Simulation summary

formula & system & functional & remark & ΔGRC relative to isolated reactants (T = 25 °C) [kJ/mol] & first transition-state free energy referenced to the reactants at infinite separation (silicon–oxygen bond formation, 25 °C) [kJ/mol] & relative Gibbs energy of intermediate 1 (adduct, 25 °C, separated reactants = 0) [kJ/mol] & Gibbs free energy of TS2 (2 H transfers) relative to the separated reactants at 25 °C [kJ/mol] & ΔG of the second intermediate vs. separated reactants (adduct, 25 °C) [kJ/mol] & Gibbs energy ΔG of transition state 3 (silicon–oxygen bond formation) at 25 °C with respect to the reactants at infinite separation [kJ/mol] \\
\hline
silicon nitride wet-etch step in which water, aided by H3PO4, cleaves the Si-N bond of the model cluster Si(NHSiH3)2(NH2)-NH2 in aqueous solution & 3 added explicit waters, c(etchant) = 1 mol/L, along the associative path & ωB97M-V/C-PCM//B3LYP-D4 & this method missed its lab check & 9.8 & 18.5 & -19.6 & 6.2 & -42.3 & -6.0 \\